Simulation summary

* Rh2ZnGe (space group P4/mmm): SevenNet-l3i5 (machine-learned potential) (remark: without LO-TO splitting) highest-frequency Γ mode without LO–TO splitting 233 cm^-1
* Y3Pt2Si3 (space group Cmcm), As substitutional on Si (AsSi) (9-fold site), 1 in 18: DFT (r2SCAN) cell length a 4.271 Å, lattice parameter b 10.33 Å, unit cell dimension c 14.23 Å, mean dopant-site bond length (CN = 2) 2.656 Å, relative variation of the volume per atom 0.177 %
* Ti12PtIn3 (space group P4/mmm), neutral In-site vacancy (VIn) (site 2 of 2), 32-atom cell: DFT (r2SCAN) electronic density of states near the Fermi level (within about 0.4 eV) 1.385 states/eV per atom
* Rh2PtNi (space group P4/mmm): rev-vdW-DF2 electronic density of states near the Fermi level (within about 0.4 eV) 1.489 states/eV per atom, spin polarization near EF -18.72 %, largest single-site spin moment (m_max) 0.801 Bohr magnetons
* LaHfCo10 (space group Pmmm), neutral Co-site vacancy (VCo) (site 3 of 5), 24-atom cell: r2SCAN+rVV10 electronic density of states near the Fermi level (within about 0.4 eV) 0.872 states/eV per atom, spin polarization near EF -59.82 %, total spin magnetic moment of the cell 28.15 Bohr magnetons, largest single-site spin moment (m_max) 1.847 Bohr magnetons
* ordered GeS0.25Se0.75 (space group P21/m), two-dimensional crystal, 1 layer: hybrid DFT (HSE06) calculated minimum direct energy gap 1.813 eV, mh* (harmonic average over directions) 0.251 m_0
* (010) Ca3Ir2Ge4 surface (space group C2/m), 4.3 Å film: DFT-PBEsol (remark: doubtful) electronic density of states near the Fermi level (within about 0.2 eV) 0.634 states/eV per atom
* trigermanium tetranitride (space group I41/amd): hybrid DFT (HSE06) calculated max. energy gap near EF 3.452 eV, calculated energy separation between the highest filled and lowest empty states 3.452 eV
* ScZnVO4 (space group Imma), neutral vanadium-site vacancy (v_V), 28-atom cell: DFT-PBEsol (remark: doubtful: differences from other cells or methods may come from unequal k-meshes, smearings or other settings) largest single-site spin moment (m_max) 1.175 Bohr magnetons
* YTiAu6 (space group Pmm2): DFT (r2SCAN) cell length a 4.817 Å, lattice parameter b 6.150 Å, unit cell dimension c 4.953 Å
* ordered Hg0.2Zn0.8Se0.4S0.4Te0.2 (space group Pm): PET-OMat-S+D3(BJ) (machine-learned potential) formation enthalpy -0.5 eV/atom
* MoRu2, (0001)-oriented slab, about 13 Å thick: WC electronic density of states near the Fermi level (within about 0.2 eV) 0.991 states/eV per atom
* TaMoC2 (space group P-3m1), neutral Mo-site vacancy (VMo), 36-atom cell: PBEsol+DMFT largest screened d-shell local moment in the paramagnetic phase 0.177 Bohr magnetons, largest instantaneous d-electron local moment 1.743 Bohr magnetons
* (110) elemental tin surface (space group Pa-3), 6.4 Å film: DFT (LDA) (remark: doubtful) electronic density of states near the Fermi level (within about 0.2 eV) 0.484 states/eV per atom
* (001) YCo4Sn6 surface (space group I-42m), 4.6 Å film: r2SCAN+rVV10 electronic density of states near the Fermi level (within about 0.2 eV) 0.596 states/eV per atom
* Mg4Au3Cu (space group R-3m), neutral Mg on the Cu site (MgCu), 32-atom cell: hybrid DFT (HSE06) electronic density of states near the Fermi level (within about 0.4 eV) 0.256 states/eV per atom
* CaZn4Si3 (space group P4/mmm), neutral native Ca interstitial (Ca_i), 32-atom cell: DFT-PBEsol electronic density of states near the Fermi level (within about 0.4 eV) 0.232 states/eV per atom
* aluminium nitride, Mn substitutional on Al (MnAl), 1 in 36: BEEF-vdW total spin magnetic moment of the cell 3.999 Bohr magnetons, largest single-site spin moment (m_max) 3.434 Bohr magnetons
* La2Fe2Al2C (space group C2/m): DFT (r2SCAN) electronic density of states near the Fermi level (within about 0.4 eV) 0.706 states/eV per atom
* (010) Ta5Co surface (space group Cmmm), 19.9 Å film: EAM (force field) E_surf 2.1 J m-2
* Ca3Ni7Zn2 (space group C2/m), Cu substitutional on Zn (CuZn), 1 in 6: SevenNet-0 (machine-learned potential) substitution energy 0.4 eV
* Hf5MoFe4 (space group P4/mmm), (110) surface, 4.4 Å film: DFT (r2SCAN) work function φ 4.0 eV
* Rh7In3 (space group C2/m): DFT (r2SCAN) formation enthalpy -0.2 eV/atom
* Mg3Ni5O8 (space group R-3m): HISS (remark: not the ground state) calculated max. energy gap near EF 4.686 eV, calculated energy separation between the highest filled and lowest empty states 4.686 eV, largest single-site spin moment (m_max) 1.779 Bohr magnetons
* Al4Zr2C5 (space group C2/m), Co substitutional on Al (CoAl) (site 2 of 2), 1 in 12: DFT-PBEsol (remark: doubtful: it relaxed to a cell whose proportions differ from the given one's by over 8%) substitution energy 1.9 eV
* Ca4GeS5 (space group I4), (100) surface, 8.9 Å film: hybrid DFT (HSE06) calculated minimum direct energy gap 3.317 eV
* NbV5W4 (space group P4/mmm): DFT-PBEsol single-crystal elastic constant C33 366.8 GPa, single-crystal elastic constant C44 42.86 GPa, Poisson's ratio (Voigt–Reuss–Hill average) 0.389, aggregate compressional wave velocity VP 5.076 km/s, polycrystalline shear wave velocity 2.165 km/s, Debye temperature from elastic constants 299.7 K
* ordered AgGaS0.5Se1.5 (space group C2), In substitutional on Ga (InGa), 1 in 8: DFT-PBEsol substitution energy 0.3 eV
* HgIn4As4Se (space group R3m): PET-OMat-S (machine-learned potential) bulk modulus 47 GPa
* Ba2Pt3AuGa4 (space group P-4m2), neutral Pt-site vacancy (VPt) (4-fold site), 30-atom cell, from the pure elements: r2SCAN+SOC (remark: doubtful: it includes the strain energy of another functional's geometry) ΔEf 1.2 eV
* ordered Ga0.625Al0.375As0.5Sb0.5 (space group Cm), Hg substitutional on Ga (HgGa) (site 4 of 5), 10% Hg: DFT (r2SCAN) calculated energy separation between the highest filled and lowest empty states 0.000 eV
* Cs2TlCl5 (space group I4mm), neutral Tl-site vacancy (VTl), 32-atom cell, from the pure elements: hybrid DFT (HSE06) (remark: doubtful: it includes the strain energy of another functional's geometry) ΔEf 4.5 eV